DFT results

## (110)-oriented D022 titanium trialuminide surface in I4/mmm
r2SCAN results
surface energy: 1.88 J/m²

## Fe2RhBO6 in Pna21
r²SCAN+U results
net moment: 0.00 μB per atom

## tetragonal Ba4La2Cu5TaO14 in P4/mbm
r2SCAN results
largest atomic moment: 0.50 μB
magnetisation: 0.00 T
size of the spin polarisation at Fermi level: 0.00 %
lead of parallel spins over the best other order: -63 meV per magnetic atom

## orthorhombic K3Sr16Sm5As2S22 in Immm
r²SCAN+rVV10 results
volume: 27.0 Å³ per atom

## CsIr3O6 in Cmcm
r2SCAN results
shear modulus: 26 GPa
Young's modulus: 69 GPa

## rhombohedral magnesium titanium oxide (MgTi3O6) in R3
r2SCAN results
net moment: 0.20 μB per atom

## tetragonal Sc5GeS4 in I4/m
r2SCAN results
volume: 18.4 Å³ per atom

## tetragonal silver copper aluminum selenide (AgCuAl2Se4) in I-42m
r2SCAN results
density: 4.88 g/cm³
energy above competing phases: 34 meV/atom
cohesive energy: 3.72 eV/atom

## hexagonal lanthanum nickel boride (LaNi4B) in P6/mmm, (11-22) facet, non-spin-polarized
r2SCAN results
surface energy: 1.71 J/m²

## trigonal yttrium molybdenum thallium boride (YMoTlB3) in P-3m1
r2SCAN results
energy of formation: -0.31 eV per atom

## α-cristobalite germania in P4_12_12
HSE06 results
calculated least direct gap: 5.45 eV
observed: GeO2 (rutile, P42/mnm): band gap 4.68 eV

## (1-10)-oriented triclinic PtInSi4P3 surface in P1
PBEsol results
remark: may be polar
surface energy: 1.00 J/m²

## (310)-oriented cubic intermetallic HfZn surface in Pm-3m
PBEsol results
surface energy: 2.16 J/m²

## rhombohedral La2NiGeO6 in R-3
r2SCAN results
volume: 11.7 Å³ per atom

## VW4Ge3 in I4/mcm, (001) surface
r2SCAN results
surface energy: 1.91 J/m²

## Be5Ge2Si3N10 in C222
r2SCAN results
net moment: 0.00 μB per atom

## NaBa8Sr6Gd(O2)16 in P1
r2SCAN results
volume: 15.6 Å³ per atom

## tetragonal CsSc6NiIr5Al2Te2 in P-4m2
r2SCAN results
energy of formation: -1.10 eV per atom

## Sb2OSe2 in C2/m
r²SCAN+D4 results
density: 5.74 g/cm³
energy above competing phases: 6 meV/atom

## tetragonal ruthenium tantalum oxide (Ru4Ta3O14) in P4_2/mnm
r2SCAN results
density: 8.36 g/cm³
cohesive energy: 6.29 eV/atom
states at Fermi level: 0.427 per eV per atom

## cubic calcium lead sulfide (Ca3PbS4) in I4_132
r²SCAN+rVV10 results
density: 3.97 g/cm³
energy above competing phases: 18 meV/atom
cohesive energy: 4.76 eV/atom

## Y17Ga6CmO36 in Cm
r2SCAN results
shear modulus: 67 GPa
Young's modulus: 174 GPa

## yellow-phase RbSnI3 in Pnma
r²SCAN+rVV10 results
density: 4.52 g/cm³
energy above competing phases: 15 meV/atom
cohesive energy: 2.74 eV/atom

## epsilon-Cu3Sn in Cmcm, (010) surface
r2SCAN results
surface energy: 0.90 J/m²

## hexagonal platinum boride (Pt3B) in P6_3/mcm
r2SCAN results
energy of formation: -0.22 eV per atom

## hexagonal thorium beryllium gallium silicide (Th2BeGa2Si3) in P6_3/mmc
r2SCAN results
energy of formation: -0.41 eV per atom

## tetragonal SrY2Ga2O5S2 in I4/mmm
HSE06 results
calculated least direct gap: 3.46 eV

## orthorhombic Li2ZnGaAlS5 in C222
r²SCAN+rVV10 results
density: 2.88 g/cm³
energy above competing phases: 9 meV/atom
cohesive energy: 3.96 eV/atom

## orthorhombic bismuth ruthenium sulfide (BiRuS) in Pbca
r2SCAN results
volume: 19.5 Å³ per atom

## monoclinic strontium dialuminate in C2/c
r2SCAN results
density: 3.25 g/cm³
energy above competing phases: 13 meV/atom
cohesive energy: 6.32 eV/atom
observed: SrAl4O7 (β, orthorhombic, Cmme): density 4.84 g/cm³ (single crystal, X-ray density, phase prepared at high pressure)

## cubic thorium neptunium oxide (Th3NpO8) in I-43m
r2SCAN results
remark: the magnetic order is undecided
net moment: 0.25 μB per atom

## (001)-oriented orthorhombic Zr3Si2AsS3 surface in Pmmn
r2SCAN results
surface energy: 0.36 J/m²